Computed values

Q: What does r2SCAN+rVV10 on rev-vdW-DF2 geometries give for an ordered monolayer of the phosphonic acid C18H39O3P (R-PO(OH)2 → RPO3* + H2, R = octadecyl) on bare Cu(100) (3.94 molecules per nm², 1 per cell) (remark: not checked against measurements)?
A: The grafting energy per molecule from the vapour onto the ungrafted surface (favourable when negative) is -3.10 eV and the surface work function prior to functionalisation is 4.66 eV.